1. platinum(II,IV) oxide (Pm-3n): LAK calculated E_gap 0.00 eV
2. La2Fe4AsPN2 (Amm2): HSE06 hybrid DFT calculated E_gap 0.00 eV
3. ScAg8Zn2 intermetallic (C2/m): DFT-LDA calculated E_gap 0.00 eV
4. BaAl2Sn2 intermetallic (I4/mmm), (100) surface, 7.0 Å film: DFT (PBEsol) calculated E_gap 0.00 eV